## BaNb₃S₆ [P6̄2m]
r2SCAN meta-GGA results
net magnetic moment: 0.00 μB per atom

## Co₄LaSb₉Sn₃ [P1]
r²SCAN+rVV10 results
net magnetic moment: 0.00 μB per atom

## Te2O5 [P21]
HSE06 hybrid DFT results
net magnetic moment: 0.00 μB per atom

## Gd2Y2O4TeF2 [I4/mmm]
HSE06 hybrid DFT results
remark: the magnetic order is undecided
net magnetic moment: 1.27 μB per atom

## RaGe2Te3Se2 [Fd-3m]
r²SCAN+rVV10 results
net magnetic moment: 0.00 μB per atom

## BeCr₃N [Cmcm]
r2SCAN meta-GGA results
net magnetic moment: 0.00 μB per atom

## B₆CoScV [P2/m]
r2SCAN meta-GGA results
net magnetic moment: 0.00 μB per atom

## CsP₂ScSe₆ [P2₁2₁2₁]
r²SCAN+rVV10 results
net magnetic moment: 0.00 μB per atom

## LuNa₇SSe [P3m1]
r2SCAN meta-GGA results
net magnetic moment: 0.00 μB per atom

## NaTlS [Pnma]
DFT (PBEsol) results
net magnetic moment: 0.00 μB per atom

## Sb₈Te₉ [P3̄m1]
rev-vdW-DF2 results
net magnetic moment: 0.00 μB per atom

## CdMgSb₂ [P2₁2₁2₁]
r²SCAN+rVV10 results
net magnetic moment: 0.00 μB per atom

## CrNiO₂ [C2/m]
r2SCAN meta-GGA results
net magnetic moment: 0.00 μB per atom

## Ca₂Ge₂N₆Sr₃ [C2/m]
r2SCAN meta-GGA results
net magnetic moment: 0.00 μB per atom

## InPd₆Zr [Fm3̄m]
r2SCAN meta-GGA results
net magnetic moment: 0.00 μB per atom

## LiLaAl4Si4 [P-3m1]
r2SCAN meta-GGA results
net magnetic moment: 0.00 μB per atom

## Ag₂KS₄Sb [I4̄2m]
r2SCAN meta-GGA results
net magnetic moment: 0.00 μB per atom

## TaTe [Pnma]
r2SCAN meta-GGA results
net magnetic moment: 0.00 μB per atom

## Al₃Ca [Pm3̄m]
r2SCAN meta-GGA results
net magnetic moment: 0.00 μB per atom

## O₃SbTl [P6₃22]
r²SCAN+rVV10 results
net magnetic moment: 0.00 μB per atom

## Ge₂N₂O [P6₃/m]
r2SCAN meta-GGA results
net magnetic moment: 0.00 μB per atom

## nickel ditelluride (NiTe₂) [Pa3̄]
r2SCAN meta-GGA results
net magnetic moment: 0.00 μB per atom

## MgAs2Te2Se2 [R-3m]
vdW-DF-cx results
net magnetic moment: 0.00 μB per atom

## AgPS₄Zn [I4̄]
r²SCAN+rVV10 results
net magnetic moment: 0.00 μB per atom

## mercury selenide (HgSe) [P3̄m1]
r²SCAN+D4 results
net magnetic moment: 0.00 μB per atom

## kyanite (Al₂O₅Si) [P1̄]
PBE0 results
net magnetic moment: 0.00 μB per atom

## B₂O₇Si₂ [P321]
r2SCAN meta-GGA results
net magnetic moment: 0.00 μB per atom

## Ga₂MgP₄Si [I4̄2m]
HSE06 hybrid DFT results
net magnetic moment: 0.00 μB per atom

## FeMnO₆Ti₂ [R3]
HSE06 hybrid DFT results
net magnetic moment: 0.10 μB per atom

## AlGa₂MnNi₄ [R3̄m]
r2SCAN meta-GGA results
net magnetic moment: 0.57 μB per atom

## Ga₂InS₆Sc [P3₁]
r2SCAN meta-GGA results
net magnetic moment: 0.00 μB per atom

## PTO (PbTiO₃) [R3̄c]
r2SCAN meta-GGA results
net magnetic moment: 0.00 μB per atom